Calculated properties

B2GP-PLYP-D3(BJ)//ωB97X-D3(BJ) gives the gas-phase dissociative ionization e⁻ + nPrCOOH → CH3CH2CHC(O)OH⁺ (rearranged) + H + 2 e⁻ (parent molecule: butyric acid) (remark: this method's mean absolute error is over its lab check's limit) a thermochemical threshold E_th(0 K) of 10.54 eV.